DFT results

With HSE12s, we obtain for intermetallic CuIn4 in C2/m a density of states within about 0.4 eV of the Fermi energy of 0.346 states/eV per atom. With r²SCAN+D3(BJ), we obtain for Sb substituting for Se (SbSe) (site 1 of 3) in W2Nb2S5Se3 in Pm (1 out of 6) a density of states within about 0.4 eV of the Fermi energy of 0.468 states/eV per atom. Calculations on neutral H in an interstitial position (H_i) in Ga3InAsSb3 in R3m (32-atom supercell) with optB88-vdW yield a density of states within about 0.4 eV of the Fermi energy of 0.131 states/eV per atom. Calculations on Rh substituting for Ir (Rh_Ir) in A15 IrV3 (1 out of 8) with DFT (r2SCAN) yield a density of states within about 0.4 eV of the Fermi energy of 0.744 states/eV per atom.